First-principles data

- Si(100)-(2×1):H surface (initially one H per dimer atom) with HF added at a coverage of 2.5 nm⁻², recoil ejection of F from the surface, kick along the outward normal to the F atom, which has 1 F-Si bond to the surface and is outermost, 1.18 nm² cell at 0 K: r2SCAN molecular dynamics (remark: not checked against measurements; may be off, as the trajectory didn't conserve energy well) outward kinetic energy left to the F3Si once it has escaped (estimated after a recoil of 5.077 eV) 0.12 eV